First-principles data

Within ωB97M-V//r2SCAN+rVV10, the ligand transfer F* + HCOOH → HCOO* + HF, which hands HCOO to a top Hf atom (originally bonded to 6 F) on amorphous HfF4 (a-HfF4) (simulation cell with a 1.39 nm² cross-section parallel to the surface) (remark: not checked against measurements; one site of one small amorphous model) is found to have a reactant adsorption energy before reaction (negative means binding) of -1.61 eV, a net reaction energy including product desorption, relative to the separated reactants of -0.21 eV, an energy of the adsorbed product state with respect to the separated reactants of -0.54 eV, a desorption energy of the gaseous reaction product of 0.33 eV and an energy of the separated products relative to the separated reactants, in the most stable surface configuration found of -0.41 eV.
An O atom (bonded to 1 Ga and 3 Zn; 3.02 Å from the defect) at an O vacancy (charge 0; the missing O was bonded to 2 Ga and 1 Zn; nearest metals Zn at 1.5 Å, Ga at 1.8 Å, Ga at 2.1 Å, Zn at 3.1 Å and Zn at 3.3 Å) in amorphous indium gallium zinc oxide with an atomic ratio of In:Ga:Zn = 1:1:2 was studied in r2SCAN meta-GGA (remark: not checked against measurements; a learned potential made the glass; includes a lasting rearrangement of the glass; with the core hole its sign may differ), where its initial-state ΔBE(O 1s) vs. the O mean in the defect-free film equals 0.23 eV and its initial-state ΔBE(O 1s) vs. the same atom without the defect equals 0.08 eV.
The silver interstitial in alpha-aluminium fluoride was studied in DD-RSH-CAM (remark: a lower state may be missing; less sure for a partly filled d or f shell; a charge may not be stable; the host's gap may be too wide; this method missed its lab check), where its (+/0) thermodynamic transition level above the valence band edge equals 12.80 eV and its (+/0) thermodynamic transition level below the conduction band edge equals 2.73 eV.
Within PBEsol ΔSCF on r2SCAN geometries, an Al atom (bonded to 5 O at 1.82 to 2.11 Å and 1 N at 2.00 Å; bonded to the added O; 2.0 Å into the amorphous Al2O3 from the electrode's outer plane) at interstitial O (1.9 Å into the amorphous Al2O3 from the electrode's outer plane) in a stack of amorphous Al2O3 between TiN(001) electrodes (remark: atoms' shifts narrowly missed their lab check; one small model of the interface; the stack has a lower, rebuilt form; includes a wider rearrangement of the stack; the frozen core made Al's shifts 12% off in test molecules) is found to have an Al 2p core-level shift relative to the same atom in the defect-free structure of -0.48 eV, an initial-state part of the defect-induced Al 2p BE shift (same atom, with vs. without the defect) of -0.53 eV and a final-state component of the Al 2p CLS vs. the same atom in the defect-free cell of 0.05 eV.
Within harmonic transition-state theory on RPBE//rev-vdW-DF2, Br transfer from adsorbed SiBrI3 to the Si/Ti-terminated C54-TiSi2(131) surface (unit cell with a < b < c) to give SiI3* and Br* (remark: it probably has a faster way to split; only an estimate, as no saddle converged; a reactant or product has no intact minimum) is found to have a log10(k_rev/s⁻¹) at 300 °C, per site at unit coverages of -1.9.
Within rev-vdW-DF2//r2SCAN+rVV10, the removal of one surface atom as NH3(g) on (0001) surface of GaN with an F : top-Ga ratio of 3 : 4, loaded with 5.7 HF/nm² (simulation cell with a 1.05 nm² cross-section parallel to the surface) (remark: not checked against measurements; a rebuilt layer, which a real surface needn't reach; an upper bound; the polar slab has an unscreened field) is found to have a removal energy at the easiest site found, with any ligands taken from the surface of 0.94 eV.
The removal of one surface atom as NH3(g) on rearranged form of bare β-Si3N4(0001), after adsorbing 6.0 HF per nm² (1.50 nm² cell) was studied in rev-vdW-DF2//r2SCAN+rVV10 (remark: not checked against measurements; a rebuilt layer, which a real surface needn't reach; an upper bound), where its removal energy at the easiest site found, with any ligands taken from the surface equals 5.30 eV.
Within DD-PBE0 on HSE06 geometries, nitrogen on the oxygen site paired with nitrogen on the oxygen site in anatase titanium dioxide (I41/amd) (charge +1, spin 1/2, about Cs symmetry, nucleus: Ti with 4 O at 1.84 to 1.93 Å and 2 N at 1.90 to 2.23 Å, 2.23 Å from the atom with the most spin) (remark: hardly checked against measurements for such a metal; this charge is never the stable one; much of the isotropic part may be the PAW potential's error; the orbital term is left out, and may be large) is found to have an isotropic part of the ⁴⁷Ti hyperfine tensor of 2.70 MHz.
An O atom (bonded to 1 In, 1 Ga and 1 Zn at 1.84 to 2.08 Å) in amorphous indium gallium zinc oxide with an atomic ratio of In:Ga:Zn = 1:4:1 (pristine, quenched model 6) was studied in LAK on r2SCAN geometries (remark: such values missed their lab check; a learned potential made the glass), where its C_Q(¹⁷O) equals 4.34 MHz.
near-interface Si dangling bond (back bonds: 2 Si, 1 O) in HfSiO4 on Si(001) (0.7 Å into the Si from interface 1, the upper (001) face of Si against HfSiO4, total charge 0, reaction: Si-H → H in one of that atom's back bonds) was studied in RPBE + transition-state theory with a kT/h prefactor (remark: one path at one site in one model; the same calculation in HSE06 missed its lab check), where its log₁₀ of the forward reaction rate (s⁻¹) including zero-point energy at 125 °C equals -10.1 and its log₁₀ of the forward reaction rate (s⁻¹) including zero-point energy at 400 °C equals -0.5.
Within r2SCAN meta-GGA, cubic BN (F-43m) doped with C on 6.25% of the N sites (5.3×10²¹ cm⁻³) (neutral dopants arranged periodically, fixed undoped r2SCAN cell, without spin-orbit interaction) (remark: not checked against measurements) is found to have a shift of the valence band maximum on doping, referenced to the host atomic cores of 0.558 eV, a retained spectral weight at the valence band maximum (VBM) of 85 %, a projection of the VBM state onto C of 14 %, a host-core-aligned shift of the conduction band minimum (CBM) with doping of 0.224 eV, a spectral weight retained by the conduction band edge of 99 % and a C character of the CBM of 2.0 %.
Within HSE06 hybrid DFT, the platinum interstitial in sapphire (aluminum oxide) (charge -1, spin 1/2, about C1 symmetry, nucleus: O with 3 Al at 1.78 to 1.89 Å and 1 Pt at 2.24 Å, 2.24 Å from the atom with the most spin) (remark: this charge is never the stable one) is found to have a smallest-magnitude principal value of the ¹⁷O hyperfine tensor of -116 MHz, an intermediate-magnitude principal value of the ¹⁷O hyperfine tensor of -116 MHz, a ¹⁷O HFC principal value Aii (greatest in magnitude) of -168 MHz and a core contribution to the ¹⁷O Fermi contact term of 12.8 MHz.
A Ga atom (bonded to 5 O; to 4 O without the defect; 2.87 Å from the defect) at interstitial H (charge -1; as H on metal; nearest metals Zn at 1.6 Å, Ga at 1.9 Å, Ga at 2.9 Å, Ga at 2.9 Å and Ga at 3.0 Å) in amorphous Ga-Zn mixed oxide with a molar Ga-to-Zn ratio of 2:1 was studied in r2SCAN meta-GGA (remark: not checked against measurements; a learned potential made the glass; usually not the lowest form at this charge; without the cell's charged background, about 0.2 eV higher per unit of positive charge; with the core hole its sign may differ), where its initial-state ΔBE(Ga 1s) vs. the Ga mean in the defect-free film equals -0.13 eV and its initial-state ΔBE(Ga 1s) vs. the same atom without the defect equals -0.09 eV.
Within ωB97M-V/SMD//B3LYP-D4, the fifth transition state in the aqueous cleavage of the Si-Si bond of SiF2-Si on an edge of a ten-atom cage cut from silicon and capped with H, as on a (100) face (a cluster model of silicon) by NH2O⁻ (3 further explicit waters, etchant at 1 mol/L, associative path; at this point: H transfer) is found to have an IAO charge on the central Si atom of 1.63 e and an IAO atomic charge on the departing Si atom of -0.17 e.
Within r2SCAN meta-GGA, an H atom (neighbours Ga at 1.64 Å (which has 3 O), In at 2.06 Å (5 O); nearest O at 2.52 and 2.70 Å) at an O vacancy with one H 2.8 Å away (charge 0; as H on metal; the missing O was bonded to 2 In, 1 Ga and 1 Zn; the metals nearest to the vacant site are In at 1.2 Å, Zn at 1.9 Å, Ga at 2.5 Å, In at 3.2 Å and Zn at 3.4 Å) in amorphous In-Ga-Zn oxide (In:Ga:Zn = 1:3:6) (remark: not checked against measurements; a learned potential made the glass; it may ionize in a larger cell; this form is never the stable one in HSE06) is found to have an isotropic part of the ¹H hyperfine tensor of 22.5 MHz, a principal ¹H hyperfine coupling constant of least magnitude of 21.2 MHz, a middle eigenvalue of the ¹H hyperfine matrix (ordered by magnitude) of 21.4 MHz and a principal ¹H hyperfine coupling constant of greatest magnitude of 24.9 MHz.
the protonolysis reaction Ti(CH3O)2F2(g) + CH3OH(g) → Ti(CH3O)3F(g) + HF(g) was studied in r2SCAN-D4//ωB97X-D3(BJ) (remark: the same calculation in ωB97M-V missed its lab check on activation energies; the saddle lies below the separated products), where its singlet TS enthalpy relative to isolated reactants (T = 298 K) equals 4.7 kJ/mol.
Within r2SCAN on HSE06 geometries, gallium on the aluminum site paired with titanium on the aluminum site in wurtzite aluminum nitride (P63mc) (charge 0, spin 1/2, about C1 symmetry, nucleus: Al with 4 N at 1.88 to 1.90 Å, 3.03 Å from the atom with the most spin) is found to have an e²qQ/h of ²⁷Al of -1.48 MHz and a net spin within the atom's Voronoi cell of 0.005 electrons.
Within optB88-vdW//rev-vdW-DF2, the reaction NiCp2* → Ni(Cp)* + (Cp)* on Ni/Si-terminated NiSi(111) precovered with 7.8 Ni per nm² (1.54 nm² cell) (remark: the same calculation in rev-vdW-DF2 missed its lab check on clean surfaces' barriers; it binds differently on the clean surface; the clean surface's value is doubtful) is found to have a ΔEa,app (covered − clean), with gas-phase reference states of -2.65 eV.
Within ωB97M-V/SMD//B3LYP-D4, H3PO4-promoted Si–N hydrolysis of the silicon nitride model cluster Si(NH2)3-N(SiH3)2 in water (3 additional explicit water molecules, 1 M etchant, associative pathway, not the lowest path found) (remark: this method missed its lab check; ωB97M-V's Si-N barriers are far below those from measured etch rates) is found to have a Gibbs energy of activation at 25 °C taken as the largest increase from the reactants or any preceding minimum of 62.4 kJ/mol.
rock salt ZnO with Na on 4.17% of the cation sites and Y on 4.17% of the cation sites (stress-free, one quasi-random Zn44Na2Y2O48 cell) was studied in r2SCAN+rVV10 (remark: this method missed its lab check), where its energy relative to the wurtzite phase equals 101.1 meV per formula unit.
Within LC-ωPBE-D3(BJ)/SMD//B3LYP-D4 with no outer waters, the aqueous conversion of [Pb(C2H7O7P2)(H2O)4]⁺ (distorted pentagonal pyramidal, singlet, ligand bound by 2 phosphoryl O, protonated at alcohol O and phosphoryl O ×3) to [Pb(C2H7O7P2)(H2O)2]⁺ (seesaw, singlet, ligand bound by 2 phosphoryl O, protonated at alcohol O and phosphoryl O ×3) (balanced by liquid water; ligand, in any protonation state: 1-hydroxyethane-1,1-diphosphonate) (remark: not checked against measurements) is found to have a standard Gibbs free energy change at 25 °C of -16.8 kJ/mol.
the third transition state in the aqueous cleavage of the Si-O bond of Si(OH)3-OSi(CH3)3 (a cluster model of a silylated oxide or low-k film) by HF (3 further explicit waters, etchant at 1 mol/L, associative path; at this point: Si-O breaks) was studied in ωB97M-V/SMD//B3LYP-D4, where its Wiberg index of the scissile Si–O bond to the leaving group equals 0.24, its IAO charge on the central Si atom equals 1.94 e and its IAO atomic charge on the departing O atom equals -0.85 e.
The reaction Si-H + HBr → Si-Br + H2 of one molecule with one Si-H bond in non-crystalline SiC hydrogenated to 42 at.% H (cell formula Si40C44H60) (one representative bond, length 1.48 Å, reacting Si center with 1 H and 3 C neighbors, departing H with 1 Si) was studied in rev-vdW-DF2 on r2SCAN+rVV10 geometries (remark: the same calculation in r2SCAN+rVV10 missed its lab check on reaction energies; the glass is a bond-switching model), where its energy of reaction (referenced to the free gas and pristine glass, with the byproduct desorbed to the gas phase, negative when favorable) equals -0.39 eV.
Within rev-vdW-DF2, RuF5 adsorbed on Ru/Si-terminated CsCl-type RuSi(110) precovered with 4.1 I per nm² (0.97 nm² cell) (remark: the surface itself rearranges; an adsorbed state may be short-lived; it may split as it lands) is found to have a nearest surface Si distance from adsorbate Ru of 2.41 Å, a shortest bond from adsorbate Ru to surface Ru of 2.89 Å, a nearest surface Si distance from adsorbate F of 1.76 Å, a nearest surface Ru distance from adsorbate F of 2.13 Å and a longest Ru-F bond length in the adsorbate of 2.07 Å.
An ordered monolayer of the carboxylic acid C13H23F3O2 (R-COOH → RCOO* + ½ H2, R = 12,12,12-trifluorododecyl) on bare Cu(100) surface was studied in r2SCAN+rVV10 on rev-vdW-DF2 geometries (remark: not checked against measurements; a small difference, which magnifies errors), where its energy change per molecule added on taking the packing density from 3.16 to 3.94 per nm² (negative if energy is released) equals -2.5 eV and its energy change per molecule added on taking the packing density from 3.94 to 4.51 per nm² (negative if energy is released) equals -1.5 eV.
Within DD-PBE0 on HSE06 geometries, lanthanum on the zirconium site paired with an oxygen vacancy defect in zirconium silicate (I41/amd) (charge -2, spin 1/2, about Cs symmetry, nucleus: Zr with 7 O at 2.13 to 2.32 Å, with the most spin) (remark: not checked against measurements) is found to have a ⁹¹Zr quadrupole coupling constant CQ of 23.3 MHz.
A Ga atom (neighbours O at 1.84, 1.92, 2.00 and 2.02 Å; H at 1.75 Å; nearest metal In at 3.04 Å; 1.75 Å from the defect) at an O vacancy holding one H (charge +1; as H on metal; the missing O was bonded to 2 In and 1 Ga; nearest metals Ga at 1.8 Å, In at 2.2 Å, In at 2.3 Å, In at 3.6 Å and Ga at 3.7 Å) in amorphous In-Ga-Zn oxide (In:Ga:Zn = 3:2:1) was studied in r2SCAN meta-GGA (remark: not checked against measurements; a learned potential made the glass; without the cell's charged background, about 0.2 eV higher per unit of positive charge; with the core hole its sign may differ), where its initial-state ΔBE(Ga 1s) vs. the Ga mean in the defect-free film equals 0.17 eV and its initial-state ΔBE(Ga 1s) vs. the same atom without the defect equals 0.60 eV.
Within r2SCAN+rVV10//rev-vdW-DF2, the reaction Si3H8* → SiH3SiH2* + SiH3* on Si-terminated PtSi(011) (axes b < a < c) precovered with 3.8 CH2CHCH2 per nm² (1.58 nm² of surface per periodic cell) (remark: not checked against measurements) is found to have a surface reaction energy ΔE, each adsorbate in its own cell of -0.80 eV.
gaseous Hf(CF3)(NMe2)3 (name: tris(dimethylamido)(trifluoromethyl)hafnium) was studied in B2GP-PLYP-D3(BJ)//ωB97X-D3(BJ) (remark: not checked against measurements; the ion is at best metastable), where its VDE (anion) equals 0.97 eV.
A surface Ga atom (bonded to 3 As, and to C of the adsorbate; 0.3 Å below the adsorbate-free surface's top heavy atom) beside intact adsorbed Pt(MeCp)Me3 on pristine GaAs(110) (surface concentration Γ = 0.74 nm⁻²) was studied in r2SCAN ΔSCF on r2SCAN+rVV10 geometries (remark: its lab check passed, but had no case like this; partly dissociated, with a bond stretched by over 18%; its calibration, in a metal, may not carry over), where its Ga 2p3/2 core ionization energy (relative to the vacuum level of the surface with no adsorbate, calibrated using one experimental peak) equals 1121.54 eV.
An O atom (bonded to 2 Hf at 1.90 to 1.99 Å with an angle of 116°; 3.6 Å from the defect's centre; 0.2 Å into the monoclinic HfO2 from the interface) at Y on Hf's site (charge -1; 0.9 Å into the monoclinic HfO2 from the interface) in a stack of monoclinic HfO2(001) on amorphous SiO2 was studied in r2SCAN ΔSCF on HSE06 geometries (remark: atoms' shifts narrowly missed their lab check; one small model of the interface), where its O 1s core-level shift relative to the same atom in the defect-free structure equals -0.52 eV.
Within DD-r2SCAN, an oxygen vacancy defect paired with the hydrogen interstitial in m-hafnia (O site with Hf coordination number 3 and average bond distance 2.08 Å, supercell moment 0 μB for charge +3, 1 μB for charge +2) (remark: one charge is never the lowest (negative U); the pair isn't bound at some charges) is found to have a (3+/2+) thermodynamic transition level above the valence band edge of 3.95 eV and a (3+/2+) thermodynamic transition level below the conduction band edge of 2.63 eV.